Calculations on (cyclopentadienyl)tris(dimethylamido)hafnium adsorbed on amorphous Si3N4 with 4.3 NH2 and 4.3 NH per nm² (1.16 nm² cell, gas at 10 Pa) with transition-state theory on ωB97M-V//r²SCAN+rVV10 (remark: not checked against measurements; a lower, reacted state exists; one patch of a glass that a learned potential made; the slab has a lower form) yield a log10 of the equilibrium fractional coverage by the intact molecule, ignoring reactions (250 °C) of -4.5. With transition-state theory on rev-vdW-DF2//r²SCAN+rVV10, we obtain for tricarbonyl(cycloheptatriene)molybdenum adsorbed on a full inhibitor layer of aniline (bound by aniline → C6H6N* + ½ H2; 2.7 per nm²), less one molecule per cell, on W (110), bare (1.48 nm² cell, gas at 10 Pa) (remark: not checked against measurements; with estimated vibrations) a log10 of the equilibrium fractional coverage by the intact molecule, ignoring reactions (250 °C) of -4.7. With transition-state theory on r²SCAN+rVV10, we obtain for tricarbonyl(1,3-cyclohexadiene)ruthenium adsorbed on a full inhibitor layer of aniline (bound by aniline → C6H6N* + ½ H2; 4.5 per nm²) on TiN(100) (clean surface) (1.78 nm² cell, gas at 10 Pa) (remark: not checked against measurements; with estimated vibrations) a log10 of the equilibrium fractional coverage by the intact molecule, ignoring reactions (250 °C) of -10.1. Calculations on (cyclopentadienyl)trimethoxohafnium adsorbed on a full inhibitor layer of aniline (bound by aniline + OH* → C6H6N* + H2O; 4.2 per nm²), less one molecule per cell, on a-HfO2 slab with 6.7 surface OH per nm² (1.19 nm² cell, gas at 10 Pa) with transition-state theory on rev-vdW-DF2//r²SCAN+rVV10 (remark: not checked against measurements; it binds more strongly between the inhibitors; one patch of a glass that a learned potential made; rates may be too high at low temperature; with estimated vibrations) yield a log10 of the equilibrium fractional coverage by the intact molecule, ignoring reactions (250 °C) of -7.5. Calculations on RuO4 adsorbed on a full inhibitor layer of benzenethiol (bound by PhSH → C6H5S* + ½ H2; 1.9 per nm²), less one molecule per cell, on Ru (0001), bare (1.57 nm² cell, gas at 10 Pa) with transition-state theory on r²SCAN+rVV10 (remark: not checked against measurements; with estimated vibrations) yield a log10 of the equilibrium fractional coverage by the intact molecule, ignoring reactions (250 °C) of 0.0. Calculations on HfCl4 adsorbed on a full inhibitor layer of butanethiol (bound by BuSH + OH* → C4H9S* + H2O; 5.8 per nm²), less one molecule per cell, on hydroxylated hexagonal La2O3(0001) (10.0 OH/nm²) (1.20 nm² cell, gas at 10 Pa) with transition-state theory on ωB97M-V//r²SCAN+rVV10 (remark: not checked against measurements; the slab has a lower form; the surface has many forms, and lower ones may exist; with estimated vibrations) yield a log10 of the equilibrium fractional coverage by the intact molecule, ignoring reactions (250 °C) of -7.2. Calculations on bis(N,N'-diisopropylacetamidinato)manganese adsorbed on a-SiO2 slab with 4.1 surface OH per nm² (1.45 nm² cell, gas at 10 Pa) with transition-state theory on rev-vdW-DF2//r²SCAN+rVV10 (remark: not checked against measurements; one patch of a glass that a learned potential made; the slab has a lower form) yield a log10 of the equilibrium fractional coverage by the intact molecule, ignoring reactions (250 °C) of -2.9. Calculations on MoO2Cl2 adsorbed on a full inhibitor layer of ethanol (bound by EtOH + OH* → C2H5O* + H2O; 3.4 per nm²), less one molecule per cell, on amorphous MoO3 with 4.1 OH per nm² (a model of molybdenum's native oxide) (1.46 nm² cell, gas at 10 Pa) with transition-state theory on rev-vdW-DF2//r²SCAN+rVV10 (remark: not checked against measurements; one patch of a glass that a learned potential made; with estimated vibrations) yield a log10 of the equilibrium fractional coverage by the intact molecule, ignoring reactions (400 °C) of -9.0.